Simulation summary

MoCl4 adsorbed on Mo(321) precovered with 10.8 H per nm², 1.11 nm² cell | optB88-vdW//rev-vdW-DF2 (remark: the same calculation in rev-vdW-DF2 missed its lab check on clean surfaces; an adsorbed state may be short-lived; it may split as it lands) | Ead (negative = bound) -4.57 eV | adsorption energy difference from the bare surface (positive if weaker) 1.33 eV